[DFT (PBEsol)] adsorbate-free hexagonal La₂O₃(0001), band of the antisymmetric Si-C stretch of CH3 bonded to Si (mixed with the rock of CH3 bonded to Si; 2 modes per cell) at the reacting site after the step SiMe3(NMe2) → SiMe3* + NMe2*, 1.2 nm² cell (remark: such values missed their lab check in r2SCAN+rVV10; the product may have lower forms): intensity-weighted average harmonic wavenumber = 656 cm-1
[B3LYP-D4/C-PCM with no outer waters] [In(C₆H₅N₃)₂(H₂O)₄]3+ (solvent: water), octahedral, singlet, ligand bound by 2 ring N, protonated at ring N ×2; ligand, in any protonation state: benzotriazole: shortest bond length from In to the ligand's ring N = 2.211 Å, longest bond length from In to the ligand's ring N = 2.217 Å, shortest In–O(aqua) bond length = 2.219 Å, max. indium–water bond length r(In–O_w) = 2.226 Å